DFT results

AlCl₃ adsorbed on bare C(100)-(2×1), symmetric-dimer reconstruction, coverage 0.99 × 10¹⁴ cm⁻², molecular state; ωB97M-V//r²SCAN+rVV10 (remark: the same calculation in r2SCAN+rVV10 missed its lab check; partly dissociated, with a bond stretched by over 18%); ΔE_ads relative to ½ Al₂Cl₆(g) -1.74 eV
BH3 adsorbed on amorphous Al2O3 with 7.2 OH per nm², coverage 0.90 per nm², intact; ωB97M-V//r²SCAN+rVV10 (remark: not checked against measurements; one small patch, and a learned potential made the glass; the surface is metastable, as it has a lower form; a bond of the surface opens); ΔE_ads relative to ½ B₂H₆(g) -0.74 eV
AlMe3 adsorbed on 4H-SiC(000-1), with one H on each top C atom, coverage 1.02 per nm², intact; RPBE-D3//r²SCAN+rVV10 (remark: not checked against measurements); adsorption energy referenced to ½ (AlMe3)2 -0.11 eV
AlMe2Cl adsorbed on α-cristobalite SiO2(101) with 4.9 Cl per nm², coverage 0.61 per nm², intact; RPBE-D3//r²SCAN+rVV10 (remark: not checked against measurements; at best metastable, as a reacted form is lower in r2SCAN+rVV10); adsorption energy referenced to half a gas-phase [AlMe2Cl]2 molecule 0.23 eV
one CO₂ molecule on a freestanding h-BN monolayer with one hydrogen-passivated nanopore (a six-atom hexagon removed, 6 rim atoms, one H per rim atom); r²SCAN+rVV10 (remark: r2SCAN+rVV10 missed its lab check on the few such cases measured; the molecule can also react with the sheet); physisorption energy (negative if bound) -0.202 eV
AlMe2Cl adsorbed on β-Si3N4(0001) with 6.0 NH2 and 6.0 NH per nm², coverage 0.67 × 10¹⁴ cm⁻², molecular state; r²SCAN+rVV10 (remark: not checked against measurements); adsorption energy referenced to half a gas-phase [AlMe2Cl]2 molecule -1.06 eV
H-covered AlN(0001) surface with (2×2) periodicity and N adatoms, reaction GaH(g) → GaH* (adsorption of a growth species), surface supercell of 1.00 nm²; r²SCAN+rVV10 (remark: not checked against measurements; a bond of the slab itself opens); energy of the adsorbed system relative to the separated surface and adsorbate -2.05 eV
P(ads) on the Cu (110) facet, 1.8 P/nm², most stable site; r²SCAN+rVV10 on rescaled rev-vdW-DF2 geometries (remark: the same calculation in rev-vdW-DF2 missed its lab check on pure metals); energy of adsorption per phosphorus atom from PH₃ gas with 3/2 H₂ gas given off (negative for an exothermic process) -1.41 eV
DMAC (AlMe2Cl) on bare GaN(101̄0), coverage 1.01 × 10¹⁴ cm⁻², molecular state; HSE06-D3//r²SCAN+rVV10 (remark: not checked against measurements; at best metastable, as a reacted form is lower in r2SCAN+rVV10); adsorption energy referenced to half a gas-phase [AlMe2Cl]2 molecule -2.48 eV
AlMe3 adsorbed on aminated monoclinic HfO2(001), with 3.8 bridging NH2 and 3.8 bridging OH per nm², coverage 0.95 × 10¹⁴ cm⁻², molecular state; r²SCAN+rVV10 (remark: not checked against measurements; the surface is metastable, as it has a lower form); adsorption energy referenced to ½ (AlMe3)2 -1.06 eV
AlMe3 adsorbed on hydroxylated bixbyite Y2O3(111), with 3.1 bridging OH per nm², coverage 0.52 per nm², intact; r²SCAN+rVV10 (remark: not checked against measurements); adsorption energy referenced to ½ (AlMe3)2 -2.23 eV
clean Si(001)-2×1, reaction InCH3(g) → InCH3* (adsorption of a growth species), 2.36 nm² cell; r²SCAN+rVV10 (remark: not checked against measurements); energy of the adsorbed system relative to the separated surface and adsorbate -2.33 eV
DMAC (AlMe2Cl) on bare In₀.₅Ga₀.₅As(110), coverage 0.69 × 10¹⁴ cm⁻², molecular state; r²SCAN+rVV10 in VASP (remark: this method missed its lab check; the alloy is an ordered stand-in); adsorption energy referenced to half a gas-phase [AlMe2Cl]2 molecule -0.97 eV
monomeric trimethylaluminum on bare Ni(111), coverage 1.20 × 10¹⁴ cm⁻², molecular state; r²SCAN+rVV10 (remark: this method missed its lab check; at best metastable, as a reacted form is lower in r2SCAN+rVV10); adsorption energy referenced to ½ (AlMe3)2 -1.14 eV
AlCl₃/fluorinated w-ZnO(101̄0) (11.9 F nm⁻²), coverage 0.75 × 10¹⁴ cm⁻², molecular state; HSE06-D3//r²SCAN+rVV10 (remark: not checked against measurements; the surface is metastable, as it has a lower form; at best metastable, as a reacted form is lower in r2SCAN+rVV10; a bond of the surface opens); ΔE_ads relative to ½ Al₂Cl₆(g) -1.44 eV